Computed values

Task: estimate the HSE06 on r2SCAN geometries result for the extrinsic-type stacking fault on the (111) plane of cadmium selenide (F$\bar{4}$3m) (remark: not checked against measurements).
Answer: fault energy per unit area -1.0 mJ/m²

Task: estimate the LDA on r2SCAN geometries result for the coherent twin boundary on (111) in SiC (F-43m) (a rotation twin, with 2×10²⁰ free electrons per cm³) (remark: not checked against measurements).
Answer: fault energy per unit area -5.6 mJ/m²

Task: estimate the r²SCAN result for the antiphase domain boundary on (110) in CuBe (Pm$\bar{3}$m) (displacement vector 1/2[1$\bar{1}$1]) (remark: this method missed its lab check).
Answer: fault energy per unit area 293 mJ/m²

Task: estimate the HSE06 on r2SCAN geometries result for the intrinsic SF on (111) in zinc sulphide (F$\bar{4}$3m) (remark: the same calculation in r2SCAN missed its lab check).
Answer: fault energy per unit area 5.6 mJ/m²